We ran rev-vdW-DF2//r2SCAN+rVV10 on the reaction Al(acac)* + F* + Hacac(g) → Al(acac)2* + HF(g) at a top Al atom (originally bonded to 6 F) on six-coordinate site of α-AlF3(01-12) (1.92 nm² surface cell) (remark: not checked against measurements; a state may be metastable) and found that its energy change on ligand uptake is 0.11 eV.